Computed values

AM05 predicts that a neutral Va<sub>Sn</sub> center (2-fold site) in CaFeSn<sub>3</sub> in I4mm (25-site supercell) has an average DOS within approximately ±0.4 eV of the Fermi level of 0.785 states/eV per atom, a spin polarization P close to the Fermi level of -43.01 %, a total spin magnetic moment of the cell of 9.672 μB and a maximum local spin moment of 2.241 μB.